First-principles data

| Compound | Space group | Case | Method | Remark | Result |
|---|---|---|---|---|---|
| GeTe2 | I-42d, no. 122 | (110) surface, 6.2 Å thick | DFT-LDA | doubtful: it includes the strain energy of another functional's geometry | surface energy 0.31 J m-2 |
| USeTe | Pnma | neutral U vacancy, 24-atom cell | DFT-LDA | - | density of states N(E) averaged over approximately E_F ± 0.4 eV 1.958 states/eV per atom; spin polarization around the Fermi energy 82.11 %; total spin magnetic moment of the cell 10.54 Bohr magnetons; highest spin magnetic moment among all atomic sites 1.585 Bohr magnetons |
| Nb3Au2 | I4/mmm, no. 139 | Ru incorporated on the Nb sublattice (next to 2 Au and 12 Nb), 1 out of 15 | PET-OMat-S (machine-learned potential) | - | ΔE_sub 0.36 eV |
| Ca2VIr3 | P63/mmc | - | DFT (PBEsol) | - | cell volume per atom 17.2 A^3/atom |
| ordered PtS0.5Se1.5 | Cm, no. 8 | two-dimensional (2D) nanosheet, number of layers: 2 | HSE06+D3(BJ) | - | calculated minimum direct band gap 1.456 eV |
| VTi3C3N | R3m, no. 160 | - | r2SCAN meta-GGA | - | density of states N(E) averaged over approximately E_F ± 0.4 eV 0.325 states/eV per atom |
| Mg2Rh | P-62m, no. 189 | (10-10) surface, 19.4 Å thick | rev-vdW-DF2 | - | electron work function 3.92 eV |
| ordered AlP0.5As0.5 | I-42d, no. 122 | - | DFT (PBEsol) | - | elastic stiffness coefficient c13 60.32 GPa; elastic stiffness coefficient c33 117.6 GPa; elastic stiffness coefficient c44 55.41 GPa; VRH Poisson's ratio 0.273; empirical Vickers hardness estimate 6.424 GPa; longitudinal wave velocity of the polycrystalline aggregate 6.657 km/s |
| ScZrN2 | P4/mmm, no. 123 | W incorporated on the Sc sublattice, 10% W-doped | r2SCAN meta-GGA | - | density of states N(E) averaged over approximately E_F ± 0.4 eV 0.246 states/eV per atom |
| Zr3TiTe12 | Cm | - | DFT-LDA | - | calculated energy band gap 0.00 eV |
| RaCoO6At | P312, no. 149 | - | PET-MAD-S 1.6 (machine-learned potential) | - | elastic stiffness coefficient c44 40.11 GPa; VRH Poisson's ratio 0.303; longitudinal wave velocity of the polycrystalline aggregate 4.419 km/s; v_t (polycrystal) 2.349 km/s; θ_D from elastic constants 313.8 K |
| Fe4Pt3Ni | P4/mmm | Cu substituting for Pt (site 2 of 2), 16.7% Cu | r2SCAN meta-GGA | - | density of states N(E) averaged over approximately E_F ± 0.4 eV 0.646 states/eV per atom; spin polarization around the Fermi energy -56.11 %; total spin magnetic moment of the cell 27.89 Bohr magnetons; highest spin magnetic moment among all atomic sites 3.204 Bohr magnetons |
| BaSb2P | C2/m, no. 12 | Rb incorporated on the Ba sublattice, 1 out of 8 | GAM | - | ΔE_sub 0.96 eV |
| Ni2CuAl3 | P4/mmm, no. 123 | (110) surface, 8.2 Å thick | r2SCAN meta-GGA | - | surface energy 1.58 J m-2 |
| Zr3NbN4 | R-3m, no. 166 | (11-20) surface, 8.0 Å thick | r²SCAN+rVV10 | - | calculated energy band gap 0.00 eV |
| SrPt2Zn4 | P42/mnm | - | r²SCAN+SOC | - | density of states N(E) averaged over approximately E_F ± 0.4 eV 0.276 states/eV per atom |
| SrMg2Zn2 | I4/mmm, no. 139 | (100) surface, 11.0 Å thick | r2SCAN meta-GGA | - | electron work function 3.32 eV |
| ScNi2B2C | - | (100) surface slab, ca. 8 Å thick, in the ordered crystal's own setting, outermost Ni sites occupied by Cu | DFT (PBEsol) | - | electron work function 4.51 eV |
| ordered Cd0.625Hg0.375Te | Cm, no. 8 | Ga incorporated on the Hg sublattice (site 3 of 3), 1 out of 9 | r2SCAN meta-GGA | - | calculated electronic gap between occupied and empty levels 0.000 eV |
| Pd3InAs | P1, no. 1 | Ag incorporated on the In sublattice (site 1 of 2), 1 out of 6 | SOGGA | - | density of states N(E) averaged over approximately E_F ± 0.4 eV 0.411 states/eV per atom |
| Fr2RbGaF6 | Fm-3m | Ge substituting for Ga, 1 in 4 | HISS | - | calculated widest band gap in the vicinity of the Fermi level 5.774 eV; calculated electronic gap between occupied and empty levels 1.881 eV; total spin magnetic moment of the cell 1 Bohr magnetons; highest spin magnetic moment among all atomic sites 0.329 Bohr magnetons |
| IrCo2Al | - | (110) surface slab, thickness ≈ 7 Å, Ag substituted for the outermost Al | DFT (PBEsol) | - | electron work function 5.03 eV |
| Y3As2Bi | P-3m1, no. 164 | (10-10) surface, 10.7 Å thick | r2SCAN meta-GGA | - | density of states N(E) averaged over approximately E_F ± 0.2 eV 0.216 states/eV per atom |
| TlAu3O6 | C2/m, no. 12 | Pb incorporated on the Au sublattice (site 2 of 2), 1 out of 9 | HSE06 hybrid DFT | doubtful: it includes the strain energy of another functional's geometry | ΔE_sub -0.61 eV |